Simulation summary

clean (100)-oriented TiN surface, reaction [CH3O]* + RuCp2 → C5H5* + [CH3O]Ru(C5H5)* (RuCp2 = bis(cyclopentadienyl)ruthenium) at a full inhibitor layer of trimethoxy(propyl)silane (bound by Si(nPr)(OMe)3 → SiC5H13O2* + CH3O*; 1.7 per nm²), less one molecule per cell,, 1.78 nm² supercell, gas pressure 10 Pa by transition-state theory on r2SCAN+rVV10 (remark: not checked against measurements; from a constrained structure, not a true saddle; the constraint may raise the top; with estimated vibrations) → log10 of the prefactor of the reaction from the adsorbed state in s⁻¹ (250 °C) 12.8, log10 of the rate constant of the reaction from the adsorbed state in s⁻¹ (250 °C) -23.1
bare W(110) surface, reaction Hf(NMe2)4 → C8H23HfN4* + H* (by C-H scission; Hf(NMe2)4 = tetrakis(dimethylamido)hafnium) at a full inhibitor layer of p-toluidine (bound by toluidine → C7H8N* + ½ H2; 2.0 per nm²), 1.48 nm² supercell, gas pressure 10 Pa by transition-state theory on r2SCAN+rVV10 (remark: not checked against measurements; an unconfirmed saddle; the inhibitors move aside, over an unknown barrier; with estimated vibrations) → log10 of the prefactor of the reaction from the adsorbed state in s⁻¹ (250 °C) 8.5, log10 of the rate constant of the reaction from the adsorbed state in s⁻¹ (250 °C) -6.9
OH-terminated amorphous HfO2 (6.7 OH nm⁻²), reaction O-H* + Hf(MeCp)2Me(OMe) → O-Hf(MeCp)2(OMe)* + CH4 (Hf(MeCp)2Me(OMe) = methoxo(methyl)bis(methylcyclopentadienyl)hafnium) at a full inhibitor layer of (dimethylamino)trimethylsilane (bound by SiMe3(NMe2) + H* → SiC3H9* + C2H7N; 2.5 per nm²), 1.19 nm² supercell, gas pressure 10 Pa by transition-state theory on r2SCAN+rVV10 (remark: not checked against measurements; a spectator ligand has slipped on or left its metal; one patch of a glass that a learned potential made; with estimated vibrations) → log10 of the prefactor of the reaction from the adsorbed state in s⁻¹ (250 °C) 10.1, log10 of the rate constant of the reaction from the adsorbed state in s⁻¹ (250 °C) -15.2
OH-terminated amorphous Al2O3 (7.2 OH nm⁻²), reaction MoCl5 → MoCl4* + Cl* at a full inhibitor layer of aniline (bound by aniline + OH* → C6H6N* + H2O; 4.5 per nm²), 1.11 nm² supercell, gas pressure 10 Pa by transition-state theory on r2SCAN+rVV10 (remark: not checked against measurements; a structure isn't fully relaxed; from a constrained structure, not a true saddle; one patch of a glass that a learned potential made; the slab has a lower form; with estimated vibrations) → log10 of the prefactor of the reaction from the adsorbed state in s⁻¹ (400 °C) 10.3, log10 of the rate constant of the reaction from the adsorbed state in s⁻¹ (400 °C) -16.1
bare Ru(0001) surface, reaction [C2F3O2]* + HfCp(NMe2)3 → NMe2* + [C2F3O2]Hf(C5H5)(NMe2)2* (HfCp(NMe2)3 = (cyclopentadienyl)tris(dimethylamido)hafnium) at a full inhibitor layer of CF3COOH (bound by CF3COOH → C2O2F3* + ½ H2; 6.3 per nm²), 1.57 nm² supercell, gas pressure 10 Pa by transition-state theory on r2SCAN+rVV10 (remark: not checked against measurements; a surface atom is drawn up, over an unknown barrier; from a constrained structure, not a true saddle; the adsorbed precursor is ionized, so this holds only at about one per cell; with estimated vibrations) → log10 of the prefactor of the reaction from the adsorbed state in s⁻¹ (250 °C) 8.4, log10 of the rate constant of the reaction from the adsorbed state in s⁻¹ (250 °C) -66.8
OH-terminated amorphous SiO2 (4.1 OH nm⁻²), reaction O-[C3H9Si]* + Ru(dmpd)2 → O-Ru(dmpd)* + [C3H9Si]dmpd (Ru(dmpd)2 = bis(2,4-dimethylpentadienyl)ruthenium) at a full inhibitor layer of (dimethylamino)trimethylsilane (bound by SiMe3(NMe2) + H* → SiC3H9* + C2H7N; 2.8 per nm²), less one molecule per cell,, 1.45 nm² supercell, gas pressure 10 Pa by transition-state theory on r2SCAN+rVV10 (remark: not checked against measurements; from a constrained structure, not a true saddle; one patch of a glass that a learned potential made; the slab has a lower form; with estimated vibrations) → log10 of the prefactor of the reaction from the adsorbed state in s⁻¹ (250 °C) 13.9, log10 of the rate constant of the reaction from the adsorbed state in s⁻¹ (250 °C) -13.6
a-Si3N4 with an areal density of 4.3 per nm² for NH2 and 4.3 per nm² for NH, reaction N-H* + HfCp(NMe2)3 → N-Hf(C5H5)(NMe2)2* + HNMe2 (HfCp(NMe2)3 = (cyclopentadienyl)tris(dimethylamido)hafnium) at a full inhibitor layer of benzenethiol (bound by PhSH + NH2* → C6H5S* + NH3; 3.4 per nm²), 1.16 nm² supercell, gas pressure 10 Pa by transition-state theory on r2SCAN+rVV10 (remark: not checked against measurements; from a constrained structure, not a true saddle; its edge-sharing tetrahedra may be unusually reactive; one patch of a glass that a learned potential made; the slab has a lower form; with estimated vibrations) → log10 of the prefactor of the reaction from the adsorbed state in s⁻¹ (250 °C) 11.0, log10 of the rate constant of the reaction from the adsorbed state in s⁻¹ (250 °C) -56.9